{"formula": "RuTiS₄", "sg": "Cmmm, No. 65", "case": "at 2.5 GPa", "xc": "GGA-PBE", "electronic density of states near the Fermi level (within about 0.2 eV) [states/eV per atom]": 0.615}
{"formula": "Pb2Pd3As", "sg": "R-3m", "xc": "AM05", "electronic density of states near the Fermi level (within about 0.2 eV) [states/eV per atom]": 0.346}